First-principles data

| Compound | System | Method | Remark | Zn 1s binding energy shift without final-state effects, relative to the Zn average in the defect-free film [eV] | Initial-state contribution to the Zn 1s binding energy shift, referenced to the same atom with no defect present [eV] |
|---|---|---|---|---|---|
| InGaZnO4 quenched into the amorphous state at 270 K ps⁻¹ | Zn atom (bonded to 4 O; 2.82 Å from the defect) at an O vacancy (charge 0; the missing O was bonded to 1 In, 1 Ga and 1 Zn; nearest metals Ga at 1.6 Å, In at 2.4 Å, Zn at 2.5 Å, Zn at 2.8 Å and In at 3.0 Å) | DFT-r2SCAN | not checked against measurements; a learned potential made the glass; it may ionize in a larger cell; with the core hole its sign may differ | -0.03 | -0.09 |